Task: estimate the GGA-PBEsol result for Zn5Se2S2Te (#44).
Answer: bulk modulus 66 GPa